{"compound": "cubic SrTiO3", "system": "Hf_Ti defect", "method": "r2SCAN", "remark": "this charge state isn't settled", "nearest-neighbor Hf-O distance (charge state +1) [Å]": 2.02, "Hf off-site displacement, q = +1 [Å]": 0.02}